Calculated properties

Compound & Space group & Functional & Result \\
\hline
NiPdZnIn & F-43m & DFT-r2SCAN & dNN(Ni–In) 2.67 angstrom; dNN(Ni–Zn) 2.67 angstrom; dNN(Pd–Zn) 2.67 angstrom \\
La6Sb3AsP2 & C2/m & r2SCAN+rVV10 & dNN(La–P) 3.06 angstrom; dNN(La–As) 3.10 angstrom; dNN(La–Sb) 3.22 angstrom \\
Ba5P & P4/mmm & DFT-r2SCAN & shortest Ba–Ba bond length 3.32 angstrom; dNN(Ba–P) 3.35 angstrom \\
Ni5SiSe2 & I4/mmm & r2SCAN+rVV10 & dNN(Ni–Se) 2.32 angstrom; shortest Ni–Ni bond length 2.43 angstrom; dNN(Ni–Si) 2.43 angstrom \\